compound  symmetry  case  functional  remark  result  experiment
PbTi4P6O24  R-3  neutral V_Ti (site 2 of 2), supercell size: 35 atoms, reference: pure elements  LAK  doubtful: it includes the strain energy of another functional's geometry  formation energy E_f 18.44 eV  -
WMo3TeS7  Pm  -  PBE+D3(BJ)  -  crystallographic density Dx 6.155 g/cc; average nearest-neighbor distance 2.432 Å; cell parameter a 5.793 Å; b-axis length 3.193 Å; cell length c 12.12 Å; cell angle beta (conventional cell) 97.67 deg  -
GeSi2N4  Pm  Al_Si (site 1 of 4), sublattice concentration 1/8  GGA-PBE  doubtful: it includes the strain energy of another functional's geometry  energy of substitution 1.18 eV  -
SnGe2SeTe2  P3m1  (11-20) face, film thickness 8.4 Å  GGA-PBE  -  EA 4.06 eV  -
MoSSe  -  isolated sheet  HSE06@PBE  -  VBM depth below vacuum 5.71 eV  -
Al2AsSb  P-4m2  S substituting for As, 1 in 8  MACE-MPA-0 (machine-learned potential)  -  energy of substitution -0.31 eV  -
WMoSe4  P-6m2  neutral Mo-on-Se antisite (next to 3 W), 24-atom cell, from the pure elements  SevenNet-0 (machine-learned potential)  doubtful: it includes the strain energy of another functional's geometry  formation energy E_f 3.77 eV  -
Fe3Co  Cmmm  (010) surface, 4.0 Å film  GGA-PBEsol  doubtful  density of electronic states g(E) within roughly 0.2 eV on either side of the Fermi level 0.975 states/eV per atom  -
indium(III) arsenide (InAs)  -  (110)-oriented film, roughly 9 angstroms thick  HSE03  -  VBM depth below vacuum 5.17 eV  -
zinc tin trioxide (ZnSnO3)  C2/m  (100) face, film thickness 12.6 Å  HSE06@PBE  -  calculated band-gap energy 2.30 eV  ZnSnO3 (phase not stated): band gap = 3.5 eV (1e+20 carriers per cm³)
SiGe  P3m1  In_Si, sublattice concentration 1/18  GGA-PBE  -  cell parameter a 3.973 Å; cell length c 6.555 Å; avg. dopant–NN distance (4 neighbors) 2.585 Å; relative change in mean atomic volume 1.525 %  -
NaLiCuW2O8  P1  -  SevenNet-0 (machine-learned potential)  -  mean atomic volume 12.1 Å³ per atom  -
WC-type niobium mononitride  P-6m2  (11-20) face, film thickness 11.8 Å  GGA-PBE  -  average nearest-neighbor distance 2.178 Å; distance between the top and bottom atomic planes of the slab 10.17 Å; shortest interatomic distance 2.059 Å  -
Ti2MoSi6  C222  Fe_Mo, sublattice concentration 1/4  GGA-PBE  -  cell parameter a 4.674 Å; b-axis length 8.156 Å; cell length c 6.500 Å; avg. dopant–NN distance (10 neighbors) 2.621 Å; relative change in mean atomic volume -1.104 %  -
Ba2Mg4PbSb3  P-4m2  -  vdW-DF-C09  doubtful: it includes the strain energy of another functional's geometry  mixing energy relative to BaMg2Pb2 and BaMg2Sb2 in the P4/nmm structure 9.770 meV/atom  -
CaFCl  P63/mmc  (11-20) surface, 9.8 Å film  r²SCAN  -  EA 1.04 eV  -